DFT results

Experimentally, Mo (Im-3m) has a shear modulus of 117 GPa (297 K), a Young's modulus of 320 GPa (bcc, 293 K), a C11 of 460 GPa (bcc), a C12 of 176 GPa (single crystal, 293 K, ultrasonic) and a C44 of 109.2 GPa (single crystal, 273 K). With GGA-PBEsol, we obtain for Mo a N(E) within ~0.4 eV of EF of 0.680 states/eV per atom, a Voigt–Reuss–Hill shear modulus of 123.5 GPa, a Hill-averaged Young's modulus of 323.0 GPa, a C11 of 490.0 GPa, a C12 of 174.9 GPa and a C44 of 104.9 GPa.
Calculations on Mn substituting for Sc in MgSc2Si2 (P4/mbm) (1 in 12) with HISS yield a N(E) within ~0.4 eV of EF of 0.269 states/eV per atom, a degree of spin polarisation around EF of 8.03 %, a net spin magnetization integrated over the cell of 4.208 Bohr magnetons and a maximum spin magnetic moment on a single atom of 4.485 Bohr magnetons.
Calculations on a neutral Pd-site vacancy (V_Pd) in L10 CdPd (calculated in a cell of 32 atoms) with GGA-PBEsol yield a N(E) within ~0.4 eV of EF of 0.294 states/eV per atom.
Calculations on Sn substituting for Si in FeSi (Pm-3m) (1 in 16) with r2SCAN+rVV10 yield a N(E) within ~0.4 eV of EF of 0.512 states/eV per atom.
With r2SCAN+SOC, we obtain for neutral interstitial Pd (Pd_i) in Pd6S (P-31c) (calculated in a cell of 42 atoms) a N(E) within ~0.4 eV of EF of 0.620 states/eV per atom.
With GGA-PBEsol, we obtain for a Si atom occupying an As lattice site (Si_As) in SnPd2SrAs (Cmme) (substituted fraction x = 1/6) a N(E) within ~0.4 eV of EF of 0.492 states/eV per atom.
Calculations on NbO (Pm-3m) with r²SCAN yield a N(E) within ~0.4 eV of EF of 0.361 states/eV per atom.
Calculations on neutral interstitial Mg (Mg_i) in Mg4As3 (I-43d) (calculated in a cell of 56 atoms) with r2SCAN+rVV10 yield a N(E) within ~0.4 eV of EF of 0.281 states/eV per atom.